Computed values

La3Pd3O11 [Pn-3], (111) surface | r2SCAN meta-GGA | surface energy 1.4 J/m^2
BaAg2SiSe4 [I222, orthorhombic] | an optimally tuned hybrid (PBE-based, with a spin-orbit correction) | theoretical energy difference ΔEg between the smallest direct and fundamental band gaps using the optimally tuned (OT) hybrid 0.19 eV
Li2NiO3 [Fddd, orthorhombic] | r²SCAN+U | E_f -1.6 eV per atom
T′-La2CuO4 [I4/mmm, tetragonal], (101) face | r²SCAN+U+rVV10 | surface energy 1.2 J/m^2
SrV3O9 [C2221] | r2SCAN meta-GGA (remark: the magnetic order is undecided) | maximum local moment m_max 0.37 μ_B | Js 0.05 T | energetic preference for ferromagnetism over the lowest-lying alternative ordering 0.0 meV per magnetic atom
VRh4Cu3 [C2/m, monoclinic] | r2SCAN meta-GGA | magnetic moment per atom 0.0 μ_B/atom
CaFe2O4-type SrIn2O4 | HSE06 hybrid DFT | theoretical minimum direct band gap 3.52 eV [observed: band gap = 3.6 eV (tunnel structure)]
NbS3 [P2_1/m, monoclinic] | r²SCAN+rVV10 | magnetic moment per atom 0.0 μ_B/atom
Hf2TaW3 [P-3m1, trigonal], (12-32) face | r2SCAN meta-GGA | surface energy 2.7 J/m^2
K15N16O16BrF32 [P1, triclinic] | r²SCANh | mass density 2.28 g cm⁻³
La2Ti3O9 [I4/mcm, tetragonal] | HSE06 hybrid DFT | theoretical minimum direct band gap 3.93 eV | theoretical band gap in the presence of spin-orbit coupling 3.93 eV
Nd2GeO4 [C2/m, monoclinic] | r2SCAN meta-GGA | bulk modulus K 114 GPa
Ca4AuSb2 [I-42d, tetragonal], (310) face | r2SCAN meta-GGA | surface energy 0.6 J/m^2
Nb3SeS3 [P6_3/m, hexagonal] | r²SCAN+rVV10 | bulk modulus K 90 GPa
SrNi2AlSi [P4/nmm, tetragonal] | r2SCAN meta-GGA | V/N 18 Å³/atom
LiCoGa2 [Fm-3m, cubic], (331) face | r²SCAN+rVV10 | work function Φ 3.7 eV
ordered Rb0.5K0.5UO3 [Fm-3m, cubic] | r2SCAN meta-GGA | maximum local moment m_max 0.93 μ_B | Js 0.00 T | energetic preference for ferromagnetism over the lowest-lying alternative ordering -15 meV per magnetic atom
CuZn2GaTe4 [I-4] | r2SCAN meta-GGA | mass density 5.75 g cm⁻³ | ΔE vs. competing phases 6 meV/atom | cohesive energy per atom 2.79 eV per atom
Ga2Al5IrO12 [R3, rhombohedral] | HSE06 hybrid DFT | V/N 9 Å³/atom
wolframite-type InVO4 [P2/c], (010) surface | r2SCAN meta-GGA (remark: on (010), nearest to In and O) | r2SCAN activation energy for H2 dissociation from the gas phase 0.23 eV | r2SCAN activation energy for dissociation of adsorbed H2 0.30 eV | energy of the H2 dissociation transition state with the r2SCAN functional 0.23 eV | E_ads(dissociated H2, adjacent fragments, r2SCAN) -0.29 eV
TaW2Mo [C2/m], (201) surface | r2SCAN meta-GGA | surface energy 3.5 J/m^2
Ta22TlGa5SnC16 [R3m, rhombohedral] | r2SCAN meta-GGA | electronic DOS g(EF) 0.324 per eV per atom
ThRh3 [Pm-3m] | r2SCAN meta-GGA | mean surface energy of the equilibrium morphology 1.88 J/m^2 | degree of flatness of the equilibrium particle shape 1 | particle elongation (Gibbs–Wulff construction) 1 | particle sphericity from the Wulff construction 0.97 | formation energy at a particle size of 5 nm -0.483 eV per atom
Bi2MgO5 [Pbca, orthorhombic] | r2SCAN meta-GGA | mass density 7.77 g cm⁻³ | ΔE vs. competing phases 34 meV/atom | cohesive energy per atom 4.10 eV per atom